Simulation summary

Q: What does r2SCAN molecular dynamics give for the recoil ejection of MoO from the surface of monolayer of MoS2, then modified (S replaced by 2 O: 2.9 per nm²) (kick along the outward normal to the group MoO as a whole, which has 1 Mo-S and 3 Mo-O bonds to the surface and whose Mo lies 1.53 Å below the highest atom, 1.40 nm² cell at 0 K, one trajectory after a recoil of 9.188 eV, the departing fragment being the kicked atoms with any ligands that hung on them, less any that have broken away)?
A: The kinetic energy of the departing fragment along the normal (at 14.53 fs) is 7.50 eV, the kinetic energy of the departing fragment along the normal (at 29.45 fs) is 5.68 eV, the kinetic energy of the departing fragment along the normal (at 46.9 fs) is 3.82 eV, the kinetic energy of the departing fragment along the normal (at 67.9 fs) is 2.84 eV, the kinetic energy of the departing fragment along the normal (at 91.9 fs) is 2.29 eV and the kinetic energy of the departing fragment along the normal (at 118.9 fs) is 1.73 eV.

Q: What does r2SCAN molecular dynamics give for the recoil ejection of HfCl from the surface of aminated monoclinic HfO2(001), with 3.8 bridging NH2 and 3.8 bridging OH per nm², then modified (NH2 replaced by Cl: 0.9 per nm²) (single trajectory, 17.14 eV kick to the whole HfCl group along the outward normal (5 Hf-O surface bonds, Hf 2.54 Å below the topmost atom), 1.06 nm² cell at 0 K, fragment taken as the kicked atoms with the ligands they carried, less any lost on the way) (remark: may be off, as the trajectory didn't conserve energy well)?
A: The kinetic energy of the departing fragment along the normal (at 119.8 fs) is 5.22 eV, the kinetic energy of the departing fragment along the normal (at 142.3 fs) is 4.99 eV, the kinetic energy of the departing fragment along the normal (at 167.8 fs) is 3.86 eV, the kinetic energy of the departing fragment along the normal (at 194.8 fs) is 3.69 eV, the kinetic energy of the departing fragment along the normal (at 221.8 fs) is 3.71 eV and the kinetic energy of the departing fragment along the normal (at 251.8 fs) is 3.16 eV.